Relaxed structures from a DFT study of Fe on Ga's site next to Zn on Ga's site in Ga2O3 (C2/m); on the Ga site with 4 O at a mean 1.84 Å and the Ga site with 6 O at a mean 2.00 Å

They can include metastable forms, forms that only their symmetry keeps from distorting, and reference structures, such as a clean host or a free molecule. Many lattices were held, and may come from another functional. Learned potentials proposed many of the starting structures, and made any amorphous part.

A supercell with the defect (1 Fe, 66 Ga, 102 O and 1 Zn atoms, net moment 4 μB), relaxed in HSE06:
170
Lattice="-3.3507 -4.5598 -11.2842 -1.3888 -12.1593 5.641 -10.8679 6.0797 -5.6454" pbc="T T T"
Ga -13.533 1.519 -15.266
O -13.069 -4.556 -13.493
O -13.076 -1.514 -13.497
O -13.078 1.518 -13.49
Ga -10.172 -0.006 -12.95
Ga -10.172 -3.044 -12.943
O -9.183 -4.56 -12.662
O -9.183 -1.522 -12.657
Ga -13.399 -6.075 -12.328
Ga -13.399 -3.035 -12.336
Ga -13.407 0.001 -12.332
O -11.521 -3.021 -11.657
O -11.509 0.008 -11.653
O -11.525 -6.079 -11.648
O -5.366 -4.537 -11.647
O -7.378 -6.087 -10.999
O -13.575 -7.604 -10.919
O -13.565 -4.554 -10.924
O -7.441 -3.034 -10.915
O -13.568 -1.508 -10.926
Ga -5.569 -6.081 -10.251
Ga -11.688 -10.647 -10.236
Ga -11.689 -7.613 -10.227
Ga -11.669 -4.56 -10.227
Ga -5.561 -3.047 -10.235
Ga -11.671 -1.524 -10.239
Ga -11.674 1.518 -10.246
O -9.842 -7.685 -9.921
O -3.654 -6.079 -9.914
O -9.817 -4.521 -9.888
O -9.76 -1.518 -9.903
O -9.747 1.529 -9.932
Zn -8.804 -6.116 -9.691
Ga -8.799 -9.125 -9.648
Ga -8.79 -3.064 -9.615
Ga -8.774 -0.001 -9.627
O -12.026 -12.169 -9.079
O -12.068 -9.143 -9.067
O -5.898 -7.602 -9.084
O -12.055 -6.088 -9.073
O -5.915 -4.569 -9.071
O -12.057 -3.028 -9.074
O -5.9 -1.516 -9.08
O -12.008 0.003 -9.085
O -12.005 3.036 -9.091
O -8.313 -12.183 -7.86
O -8.324 -9.127 -7.858
O -8.312 -0.006 -7.854
O -8.324 -3.074 -7.829
O -8.369 -6.24 -7.716
Ga -5.437 -13.677 -7.305
Ga -5.43 -10.637 -7.31
Ga -11.568 -9.136 -7.314
Ga -5.43 -7.597 -7.321
Ga -11.569 -6.081 -7.318
Ga -5.443 -4.558 -7.302
Ga -11.563 -3.046 -7.314
Ga -5.442 -1.518 -7.306
Ga -11.559 -0.008 -7.309
Ga -11.557 3.03 -7.315
O -4.45 -12.156 -7.01
O -10.563 -10.644 -7.024
O -4.452 -9.115 -7.007
O -10.562 -7.607 -7.003
O -4.458 -6.078 -7.006
O -10.571 -4.572 -7.009
O -4.458 -3.039 -7.014
O -10.57 -1.53 -7.017
O -10.564 1.51 -7.03
O -10.576 4.556 -7.028
Ga -8.663 -13.702 -6.688
Ga -8.653 -10.671 -6.727
Fe -8.672 -7.608 -6.672
Ga -2.541 -3.04 -6.694
Ga -8.66 -1.524 -6.696
Ga -8.661 1.516 -6.696
Ga -8.688 -4.542 -6.612
O -6.776 -13.669 -6.006
O -6.785 -10.619 -6.015
O -12.899 -9.118 -6.016
O -6.79 -7.602 -6.016
O -12.901 -6.084 -6.016
O -6.79 -4.579 -6.005
O -6.78 -1.528 -6.004
O -6.78 1.52 -6.013
O -8.826 -12.139 -5.29
O -8.838 -9.03 -5.327
O -2.7 -4.557 -5.278
O -8.833 -3.039 -5.258
O -2.702 -1.521 -5.29
O -8.829 -0.004 -5.282
O -8.836 3.036 -5.285
O -8.834 -6.055 -5.226
Ga -6.942 -12.162 -4.6
Ga -6.914 -9.116 -4.597
Ga -13.078 -7.597 -4.602
Ga -6.94 -6.062 -4.566
Ga -6.94 -3.029 -4.575
Ga -6.945 0 -4.59
Ga -6.943 3.034 -4.596
O -5.039 -15.197 -4.263
O -5.033 -12.15 -4.271
O -5.018 -9.116 -4.274
O -11.164 -7.588 -4.283
O -5.029 -6.08 -4.271
O -11.164 -4.549 -4.272
O -5.031 -3.044 -4.284
O -11.159 -1.514 -4.272
O -5.034 -0.004 -4.286
O -11.158 1.518 -4.274
Ga -4.049 -13.678 -3.981
Ga -4.029 -10.639 -3.981
Ga -10.181 -9.1 -3.985
Ga -4.03 -7.594 -3.979
Ga -10.193 -6.069 -3.955
Ga -4.039 -4.558 -3.979
Ga -10.18 -3.032 -3.965
Ga -4.045 -1.522 -3.996
Ga -10.167 0.003 -3.983
Ga -10.179 3.044 -3.988
O -7.3 -10.624 -3.453
O -7.271 -7.602 -3.441
O -7.275 -4.549 -3.421
O -7.282 -1.515 -3.427
O -7.283 1.519 -3.436
O -3.597 -13.678 -2.207
O -3.589 -10.637 -2.205
O -9.708 -9.117 -2.219
O -3.589 -7.594 -2.204
O -9.72 -6.084 -2.196
O -3.583 -4.556 -2.208
O -9.715 -3.039 -2.2
O -3.553 -1.522 -2.243
O -3.582 1.505 -2.205
Ga -6.833 -10.635 -1.672
Ga -6.827 -7.597 -1.658
Ga -6.825 -4.552 -1.64
Ga -6.825 -1.518 -1.645
O -5.846 -12.154 -1.386
O -5.84 -9.12 -1.381
O -5.841 -6.078 -1.37
O -11.964 -4.556 -1.38
O -5.83 -3.036 -1.381
Ga -3.93 -12.158 -1.053
Ga -3.912 -3.022 -1.051
Ga -3.926 -9.117 -1.049
Ga -10.059 -7.603 -1.041
Ga -3.926 -6.071 -1.047
Ga -10.058 -4.561 -1.04
Ga -3.916 -0.027 -1.044
O -2.033 -9.125 -0.367
O -8.168 -7.608 -0.365
O -2.031 -6.091 -0.368
O -8.184 -4.585 -0.368
O -2.012 -3.072 -0.372
O -4.092 -10.644 0.362
O -4.089 -7.607 0.359
O -10.231 -6.092 0.366
O -4.088 -4.573 0.359
Ga -2.206 -10.635 1.044
Ga -2.201 -7.598 1.044
Ga -2.202 -4.56 1.036
O -6.419 -9.134 1.366
O -6.425 -6.105 1.38
Ga -5.43 -10.651 1.664
Ga -5.43 -7.617 1.651
O -2.534 -12.156 2.2
O -2.542 -9.116 2.204
O -2.542 -6.079 2.204
Ga -2.082 -12.158 3.977

A supercell with the defect (1 Fe, 66 Ga, 102 O and 1 Zn atoms, net moment 2 μB), relaxed in HSE06:
170
Lattice="-3.3507 -4.5598 -11.2842 -1.3888 -12.1593 5.641 -10.8679 6.0797 -5.6454" pbc="T T T"
Ga -13.535 1.518 -15.272
O -13.079 -4.551 -13.493
O -13.083 -1.512 -13.498
O -13.088 1.513 -13.494
Ga -10.172 -3.037 -12.94
Ga -10.172 0.001 -12.946
O -9.183 -4.555 -12.671
O -9.181 -1.514 -12.657
Ga -13.399 -6.075 -12.333
Ga -13.408 -3.032 -12.335
Ga -13.418 -0.001 -12.334
O -11.53 -6.072 -11.653
O -5.364 -4.533 -11.655
O -11.526 -3.014 -11.66
O -11.515 0.011 -11.655
O -7.381 -6.081 -11.006
O -13.571 -7.601 -10.922
O -13.568 -4.55 -10.923
O -7.437 -3.028 -10.923
O -13.575 -1.506 -10.926
Ga -5.573 -6.079 -10.261
Ga -11.678 -10.633 -10.231
Ga -11.686 -7.6 -10.23
Ga -11.667 -4.556 -10.226
Ga -5.559 -3.046 -10.239
Ga -11.677 -1.522 -10.24
Ga -11.677 1.514 -10.247
O -9.842 -7.652 -9.936
O -3.657 -6.08 -9.919
O -9.818 -4.514 -9.902
O -9.767 -1.514 -9.907
O -9.757 1.519 -9.923
Ga -8.801 -9.076 -9.623
Zn -8.774 -6.097 -9.643
Ga -8.793 -3.057 -9.632
Ga -8.776 -0.005 -9.62
O -12.017 -12.157 -9.079
O -12.051 -9.126 -9.058
O -5.905 -7.603 -9.099
O -12.047 -6.087 -9.063
O -5.908 -4.567 -9.077
O -12.063 -3.024 -9.076
O -5.892 -1.52 -9.08
O -12.019 0.002 -9.083
O -12.011 3.033 -9.094
O -8.311 -3.057 -7.851
O -8.314 -12.144 -7.844
O -8.37 -9.021 -7.797
O -8.312 -0.005 -7.848
O -8.344 -6.191 -7.722
Ga -5.433 -13.678 -7.306
Ga -5.43 -10.637 -7.306
Ga -11.544 -9.124 -7.307
Ga -5.457 -7.599 -7.337
Ga -11.537 -6.076 -7.315
Ga -5.446 -4.561 -7.306
Ga -11.565 -3.04 -7.316
Ga -5.44 -1.522 -7.305
Ga -11.561 -0.005 -7.309
Ga -11.556 3.032 -7.319
O -4.448 -12.156 -7.012
O -10.562 -10.639 -7.014
O -4.467 -9.105 -7.005
O -10.502 -7.601 -6.974
O -4.476 -6.09 -7.002
O -10.567 -4.556 -7.012
O -4.458 -3.044 -7.014
O -10.571 -1.525 -7.019
O -10.565 1.512 -7.028
O -10.573 4.556 -7.03
Ga -8.661 -13.686 -6.691
Ga -8.662 -10.639 -6.68
Ga -8.664 -4.562 -6.692
Ga -2.539 -3.041 -6.7
Ga -8.659 -1.529 -6.698
Ga -8.661 1.515 -6.689
Fe -8.669 -7.584 -6.623
O -6.855 -7.607 -6.051
O -6.773 -13.665 -6.01
O -6.781 -10.615 -6.01
O -12.891 -9.112 -6.023
O -12.885 -6.092 -6.025
O -6.785 -4.58 -5.996
O -6.779 -1.526 -6.004
O -6.777 1.522 -6.005
O -8.825 -12.143 -5.277
O -8.838 -9.081 -5.302
O -8.842 -6.143 -5.288
O -2.704 -4.556 -5.28
O -8.829 -3.054 -5.277
O -2.7 -1.522 -5.293
O -8.828 -0.004 -5.279
O -8.833 3.04 -5.28
Ga -6.939 -12.167 -4.595
Ga -6.936 -9.134 -4.582
Ga -13.078 -7.603 -4.605
Ga -6.938 -6.061 -4.573
Ga -6.946 -3.032 -4.583
Ga -6.944 0.002 -4.585
Ga -6.937 3.041 -4.591
O -5.035 -15.196 -4.272
O -5.031 -12.15 -4.273
O -5.032 -9.111 -4.28
O -11.166 -7.609 -4.279
O -5.034 -6.081 -4.276
O -11.146 -4.566 -4.283
O -5.037 -3.044 -4.282
O -11.157 -1.521 -4.274
O -5.031 0.003 -4.286
O -11.16 1.516 -4.275
Ga -4.046 -13.677 -3.987
Ga -4.036 -10.633 -3.984
Ga -10.178 -9.118 -3.975
Ga -4.035 -7.595 -3.976
Ga -10.191 -6.094 -3.971
Ga -4.042 -4.557 -3.978
Ga -10.17 -3.04 -3.98
Ga -4.048 -1.52 -4.001
Ga -10.17 0 -3.985
Ga -10.183 3.043 -3.99
O -7.294 -10.638 -3.439
O -7.269 -7.601 -3.449
O -7.302 -4.561 -3.43
O -7.285 -1.516 -3.428
O -7.28 1.526 -3.434
O -3.598 -13.68 -2.212
O -3.594 -10.634 -2.207
O -9.703 -9.12 -2.209
O -3.597 -7.593 -2.201
O -9.713 -6.089 -2.21
O -3.594 -4.558 -2.204
O -9.715 -3.039 -2.208
O -3.556 -1.518 -2.249
O -3.58 1.518 -2.208
Ga -6.828 -10.642 -1.66
Ga -6.827 -7.6 -1.662
Ga -6.831 -4.554 -1.649
Ga -6.824 -1.515 -1.644
O -5.84 -12.161 -1.381
O -5.842 -9.121 -1.38
O -5.847 -6.078 -1.37
O -11.958 -4.557 -1.386
O -5.836 -3.039 -1.395
Ga -3.922 -12.16 -1.059
Ga -3.919 -3.015 -1.052
Ga -3.927 -9.117 -1.047
Ga -10.056 -7.602 -1.039
Ga -3.935 -6.07 -1.04
Ga -10.054 -4.561 -1.049
Ga -3.918 -0.02 -1.05
O -2.033 -9.124 -0.367
O -8.162 -7.601 -0.362
O -2.035 -6.088 -0.366
O -8.184 -4.584 -0.37
O -2.015 -3.071 -0.379
O -4.085 -10.646 0.36
O -4.091 -7.603 0.364
O -10.226 -6.087 0.364
O -4.096 -4.567 0.373
Ga -2.196 -10.639 1.038
Ga -2.201 -7.598 1.047
Ga -2.203 -4.561 1.029
O -6.411 -9.117 1.372
O -6.41 -6.071 1.408
Ga -5.427 -10.642 1.661
Ga -5.427 -7.594 1.665
O -2.526 -12.158 2.193
O -2.534 -9.121 2.202
O -2.55 -6.076 2.208
Ga -2.079 -12.158 3.971
